Within r²SCAN+rVV10, antimony cluster (n = 6) on a bare GaAs(110) substrate (lowest flat-lying form) is found to have a shortest Sb-Sb internuclear distance in the cluster of 2.83 Å, a distance to the nearest surface Ga atom of 2.62 Å, a total Bader charge of the cluster of 0.25 e, a Hirshfeld net spin population N↑ − N↓ of the cluster of 0.0 Bohr magnetons and a cluster/support interaction energy with the isolated cluster kept at its adsorbed geometry (positive for attraction) of 7.36 eV.